Computed values

Compound & Symmetry & Case & Method & Remark & Result \\
\hline
4H-silicon carbide & - & fluorine-vacancy pair (F$_{\mathrm{C}}$–V$_{\mathrm{Si}}$), 4H polytype, charge +1, spin 1, on the hexagonal site of Si and the quasi-cubic site of C, about Cs symmetry, nucleus: Si with 4 C at 1.83 to 1.91 Å, 1.83 Å from the atom with the most spin, mean of 2 alike, the higher in isotropic coupling's size of 2 such & DFT-HSE06 & the isotropic part lacks core polarization & isotropic hyperfine constant a(²⁹Si) 12.9 MHz; A$_{dip}$(²⁹Si) (A∥ = A$_{iso}$ + 2A_dip) 0.11 MHz \\
2×1-reconstructed Si(100) with both atoms of each dimer terminated by one H apiece & - & reaction aniline → NHPh* + H* (by N-H scission, opening one of the surface's Si-Si bonds), 1.18 nm² supercell, gas pressure 10 Pa & transition-state theory on optB88-vdW//r2SCAN+rVV10 & r2SCAN+rVV10 missed its lab check on sticking probabilities; the product can fall back, so it assumes a further step that takes 1 s; the saddle covers only part of the step & common logarithm of the net per-site reaction rate in s⁻¹ at 150 °C, competition from other reactions ignored -8.2; common logarithm of the net per-site reaction rate in s⁻¹ at 250 °C, competition from other reactions ignored -6.8; common logarithm of the net per-site reaction rate in s⁻¹ at 350 °C, competition from other reactions ignored -7.0; common logarithm of the net per-site reaction rate in s⁻¹ at 450 °C, competition from other reactions ignored -7.8 \\
AuAl2 & Fm-3m & Au vacancy & RPBE & the same calculation in r2SCAN missed its lab check on diffusion in compounds & effective formation energy at 300 °C and exact stoichiometry 1.83 eV \\
Cl at the (10-12)[1-210] symmetric tilt grain boundary in hcp Ru & - & one solute atom per 0.69 nm² & DFT-r2SCAN & not checked against measurements & energy change on moving the solute from a substitutional site in bulk Ru to the free-surface site where cleavage leaves it -5.30 eV \\